[r2SCAN+rVV10] vitreous Y₂Si₂O₇, reaction Si-O + HF → Si-F + H-O of one molecule with one Si-O bond, for one representative 1.67 Å Si–O bond, attacked Si coordinated by 4 O, leaving O by 2 Si, Si–O–Si angle 123° (remark: this method missed its lab check on reaction energies; a learned potential made the glass; other bonds change too; the search is unsure in glasses with a metal): change in Gibbs free energy on reaction at 1 bar per gaseous species and 25 °C = 0.69 eV, change in Gibbs free energy on reaction at 1 bar per gaseous species and 400 °C = 1.27 eV, change in Gibbs free energy on reaction at 1 bar per gaseous species and 900 °C = 2.01 eV
[r2SCAN+rVV10] vitreous InGaZnO₄, reaction In-O + HCl → In-Cl + H-O of one molecule with one In-O bond, one 2.09-Å bond chosen as typical, the In under attack bonded to 5 O, the departing O to 1 Ga, 1 Zn and 1 In at 102° and 137° to that bond (remark: this method missed its lab check on reaction energies; a learned potential made the glass; other bonds change too; the search is unsure in glasses with a metal; the molecule falls apart with no barrier; the attacked bond doesn't fully break): change in Gibbs free energy on reaction at 1 bar per gaseous species and 25 °C = 1.45 eV, change in Gibbs free energy on reaction at 1 bar per gaseous species and 400 °C = 2.07 eV, change in Gibbs free energy on reaction at 1 bar per gaseous species and 900 °C = 2.87 eV
[r2SCAN+rVV10] vitreous Zr₂Al₂O₇, reaction Zr-O + HCl → Zr-Cl + H-O of one molecule with one Zr-O bond, at one representative 2.17 Å Zr–O bond, attacked Zr coordinated by 8 O, leaving O by 1 Al and 2 Zr at 97° and 112° to that bond (remark: this method missed its lab check on reaction energies; a learned potential made the glass; other bonds change too; the search is unsure in glasses with a metal; the molecule splits at another bond first; the attacked bond doesn't fully break): change in Gibbs free energy on reaction at 1 bar per gaseous species and 25 °C = 2.83 eV, change in Gibbs free energy on reaction at 1 bar per gaseous species and 400 °C = 3.47 eV, change in Gibbs free energy on reaction at 1 bar per gaseous species and 900 °C = 4.29 eV
[r2SCAN+rVV10] amorphous GeO2, reaction Ge-O + HBr → Ge-Br + H-O of one molecule with one Ge-O bond, at one 1.74 Å bond picked for a low product, with the attacked Ge bonded to 4 O, and the leaving O to 2 Ge at an angle of 136° to the bond (remark: this method missed its lab check on reaction energies; a learned potential made the glass; the attacked bond doesn't fully break): change in Gibbs free energy on reaction at 1 bar per gaseous species and 25 °C = -0.53 eV, change in Gibbs free energy on reaction at 1 bar per gaseous species and 400 °C = 0.04 eV, change in Gibbs free energy on reaction at 1 bar per gaseous species and 900 °C = 0.77 eV
[r2SCAN+rVV10] densified amorphous SiO2, reaction Si-O + H2 → Si-H + H-O of one molecule with one Si-O bond, at one 1.62 Å bond picked as typical, with the attacked Si bonded to 4 O, and the leaving O to 2 Si at an angle of 137° to the bond (remark: this method missed its lab check on reaction energies; the glass is a bond-switching model): change in Gibbs free energy on reaction at 1 bar per gaseous species and 25 °C = 2.60 eV, change in Gibbs free energy on reaction at 1 bar per gaseous species and 400 °C = 3.05 eV, change in Gibbs free energy on reaction at 1 bar per gaseous species and 900 °C = 3.66 eV
[r2SCAN+rVV10] a-SiO₂ with OH:Si = 1:6 (Si₃₆O₇₅H₆ cell), reaction Si-OH + H2S → Si-SH + H2O of one molecule with one Si-OH bond, r(Si–O) = 1.61 Å, θ(Si–O–H) = 125°, one bond selected for low E_TS, attacked Si CN = 4 (O), leaving O CN = 1 (H) + 1 (Si) (remark: this method missed its lab check on reaction energies; the glass is a bond-switching model): reaction free energy (25 °C, 1 bar of each gas, by-product in the gas phase) = 0.91 eV, reaction free energy (400 °C, 1 bar of each gas, by-product in the gas phase) = 0.92 eV, reaction free energy (900 °C, 1 bar of each gas, by-product in the gas phase) = 0.93 eV